{"compound": "Mo3IrPt2", "space_group": "P4/mmm", "method": "PET-OMat-S (machine-learned potential)", "volume per atom [Å³/atom]": 15.2}